Simulation summary

Task: estimate the r2SCAN result for InAg₂Y₂ (space group P4/mbm).
Answer: elastic constant (C11) 112 GPa, elastic constant (C12) 49.9 GPa, elastic constant (C13) 62.8 GPa, elastic constant (C33) 85.8 GPa, elastic constant (C44) 39.4 GPa and elastic constant (C66) 29.0 GPa

Q: What does r2SCAN give for Sn₇Cu₂Sr₃ (space group Cmmm)?
A: The elastic constant (C11) is 87.4 GPa, the elastic constant (C12) is 37.0 GPa, the elastic constant (C13) is 37.7 GPa, the elastic constant (C22) is 90.2 GPa, the elastic constant (C23) is 30.6 GPa and the elastic constant (C33) is 71.9 GPa.

Task: estimate the r2SCAN result for GaAuRh₂ (space group P4/mmm).
Answer: bulk modulus 198 GPa

Task: estimate the r2SCAN shifted to the HSE06 gap result for Ba2CuSi2O7 (space group C2/c).
Answer: onset of direct absorption at 1 per μm 3.97 eV, computed onset above band gap 0.05 eV, onset of direct absorption at 10 per μm 4.03 eV, direct absorption at 589 nm 0.00 per μm and efficiency of an ideal solar cell 0.5 μm thick by direct absorption 0.0 %

Task: estimate the r2SCAN result for Au₄BaGe₁₂ (space group Im3̄).
Answer: electrons per atom (filled shells, Ba 5p) 5.9, band centre from the Fermi level (filled shells, Ba 5p) -13.58 eV, electrons per atom (filled shells, Au 5d) 9.4, band centre from the Fermi level (filled shells, Au 5d) -5.49 eV, electrons per atom (filled shells, Ge 4s) 1.5 and band centre from the Fermi level (filled shells, Ge 4s) -8.24 eV

Task: estimate the r2SCAN result for Ga₂Rb₂Sb₂O₇ (space group P3̄m1).
Answer: quadrupole coupling size (Ga) 6.04 MHz, highest NQR line (Ga) 3.02 MHz, field gradient Vzz (Sb) -33.4 ×10²¹ V/m², field gradient's asymmetry (Sb) 0.00, quadrupole coupling size (Sb) 438 MHz and highest NQR line (Sb) 131 MHz

Task: estimate the r2SCAN result for Pt₂Pd₈V (space group C2/m).
Answer: resistivity times mean free path along worst axis 13.6 ×10⁻¹⁶ Ω m² and spin polarisation of current -18 %

Task: estimate the r2SCAN result for the 193Ir Mössbauer effect in AuIrMg₄La₂ (space group Amm2).
Answer: isomer shift against Ir metal (Ir) 1.52 mm/s

Task: estimate the r2SCAN with spin–orbit coupling result for TlCsI₂ (space group P4/mmm).
Answer: valence spin splitting 0.00 meV, valence spin splitting coefficient α 0.00 eV Å, conduction spin splitting 0.00 meV and conduction spin splitting coefficient α 0.00 eV Å

Q: What does r2SCAN+rVV10 give for NiY₄TeSe₂ (space group P2/m)?
A: The colour CIELAB (L*) is 60, the colour CIELAB (a*) is 6, the colour CIELAB (b*) is -1 and the colour CIELAB (C*) is 6.

Q: What does r2SCAN give for NiTaAs₂ (space group P3̄m1)?
A: The colour CIELAB (L*) is 79, the colour CIELAB (a*) is 2, the colour CIELAB (b*) is 3 and the colour CIELAB (C*) is 4.

Q: What does r2SCAN+U+rVV10 give for V₃K₅Br₁₂ (space group P6̄2m)?
A: The site moments (V) is 2.37 μB.

Q: What does r2SCAN give for TiCu6Zn5 (space group Cmmm)?
A: The states at the Fermi level per eV per atom of its element (Ti 3d) is 1.43, the states at the Fermi level per eV per atom of its element (Cu 3d) is 0.071 and the states at the Fermi level per eV per atom of its element (Zn 3d) is 0.007.

Q: What does r2SCAN+rVV10 give for Ba2CuTe2F2 (space group P-4m2)?
A: The mean Bader basin volume (Ba) is 24.8 Å³, the mean Bader basin volume (Cu) is 15.6 Å³, the mean Bader basin volume (Te) is 39.7 Å³ and the mean Bader basin volume (F) is 14.8 Å³.

Task: estimate the r2SCAN result for IrZrYO₆ (space group P3̄1c).
Answer: electrons per atom (filled shells, O 2p) 4.9 and band centre from the valence band top (filled shells, O 2p) -3.57 eV

Task: estimate the r2SCAN+rVV10 result for ThBaAs₂ (space group R3̄m).
Answer: computed least direct gap 0.73 eV and computed band gap with spin-orbit coupling 0.42 eV